Simulation summary

At the DFT (r2SCAN) level, CuAu₅Si (space group P4/mmm) shows a ΔEf of 0.00 eV per atom.
At the DFT (r2SCAN) level, Y2MnSi2 (space group C2/m) shows a ΔEf of -0.78 eV per atom.
At the DFT (r2SCAN) level, PbBi₂O₆ (space group P4₂/mnm) shows a ΔEf of -1.00 eV per atom.
At the hybrid DFT (HSE06) level, Li₂₃CuNb₈O₃₂ (space group Cm) shows a ΔEf of -2.45 eV per atom.
According to r2SCAN+rVV10, Bi₃SbSe₆ (space group P2₁/m) has a ΔEf of -0.38 eV per atom.
At the DFT (r2SCAN) level, MnIr₂ (space group Cmcm) shows a ΔEf of -0.22 eV per atom.
At the DFT (r2SCAN) level, CaTa₂N₄ (space group Cmcm) shows a ΔEf of -1.39 eV per atom.
At the r2SCANh level, Sr₄Ti₃O₁₀ (space group I4/mmm) shows a ΔEf of -3.44 eV per atom.
At the DFT (r2SCAN) level, Ga₃SiCN₃ (space group P3m1) shows a ΔEf of -0.55 eV per atom.
At the hybrid DFT (HSE06) level, La₃BiO₇ (space group Cmcm) shows a ΔEf of -2.75 eV per atom.
According to DFT (r2SCAN), Al36(CN)N35 (space group Cm) has a ΔEf of -1.53 eV per atom.
According to DFT (r2SCAN), LaPt₂Si₂ (space group I4/mmm) has a ΔEf of -1.09 eV per atom.
At the r2SCAN+rVV10 level, TiAs (space group P63/mmc) shows a ΔEf of -1.08 eV per atom.
According to r2SCAN+rVV10, ordered AlSb₀.₂₅As₀.₇₅ (space group P-43m) has a ΔEf of -0.48 eV per atom.
According to DFT (r2SCAN), Ho2IrGa3 (space group Cm) has a ΔEf of -0.84 eV per atom.
At the r2SCAN+rVV10 level, CdZnGe₂P₄ (space group I-4) shows a ΔEf of -0.21 eV per atom.